Q: What does PBE give for $\mathrm{Ta_{W}}$ (site 2 of 2) in ordered W$_{0.5}$Mo$_{0.5}$Si$_{2}$ (P2, No. 3) (substituted fraction x = 1/6) (remark: doubtful: it includes the strain energy of another functional's geometry)?
A: The substitution energy is -0.66 eV.

Q: What does MACE-MPA-0 (machine-learned potential) give for $\mathrm{Cl_{S}}$ (next to 1 Ti and 2 Zr) in ordered Zr$_{0.5}$Ti$_{0.5}$SSe (Pm, No. 6) (substituted fraction x = 1/8) (remark: doubtful: it includes the strain energy of another functional's geometry)?
A: The substitution energy is -0.82 eV.

Q: What does PBEsol give for $\mathrm{Zn_{Si}}$ (10-fold site) in NiCoSi$_{4}$ (R$\bar{3}$m, No. 166) (substituted fraction x = 1/16)?
A: The substitution energy is 1.05 eV.

Task: estimate the PBE result for $\mathrm{P_{Te}}$ in wurtzite MgTe (substituted fraction x = 1/18) (remark: doubtful: it includes the strain energy of another functional's geometry).
Answer: substitution energy 2.13 eV